Computed values

Crystal & Symmetry & System & Method & Remark & Result \\
\hline
gaseous P(NCO)3 & - & name: tris(isocyanato)phosphine & ωB97M-V//ωB97X-D3(BJ) & - & O 2p weight in the excess-electron MO of the relaxed anion 34 %; C 2p weight in the excess-electron MO of the relaxed anion 26 %; N 2p weight in the excess-electron MO of the relaxed anion 21 %; C 2s weight in the excess-electron MO of the relaxed anion 10 %; weight of the relaxed anion's excess-electron orbital outside the span of the occupied free-atom shells 8 %; rms radius of the anion orbital holding the extra electron after geometry relaxation 1.9 Å \\
gas-phase reaction Ru(C2H5)Cp(CO)2 + Si(NH2)4 → Ru(NHSi(NH2)3)Cp(CO)2 + C2H6 & - & second reactant: a molecular model of an amino group; surface modeled: silicon nitride & PBE0-D3(BJ)//ωB97X-D3(BJ) & not checked against measurements; another of the model's groups binds in the highest saddle, which may lie too low & activation enthalpy at 298 K relative to the separated reactants on the singlet surface 147.0 kJ mol⁻¹ \\
CH2CC adsorbed on Al-terminated RuAl(100) precovered with 1.9 tmm per nm² & - & 1.07 nm² cell, tmm: trimethylenemethane & rev-vdW-DF2 & - & net atoms-in-molecules (AIM) charge of the adsorbate -1.61 e; adsorbate-induced work function change 0.28 eV; upper end of the adsorbate's harmonic vibrational spectrum 3000 1/cm \\
β-Si$_{3}$N$_{4}$ & P6$_{3}$/m, no. 176 & substitutional carbon on the silicon site neighboring substitutional carbon on the nitrogen site, charge +1, C1 symmetry, local vibrational mode: the 3rd highest of 4, in a phonon gap & DFT-r2SCAN & its lab check passed, but had no case like this; the structure may be metastable in r2SCAN; less sure, as it changed much in a smaller cell; may lie within the host's longitudinal optical band & harmonic isotopic shift Δν of the doubly labelled ¹³C₂ defect relative to the ¹²C₂ defect -7.9 1/cm \\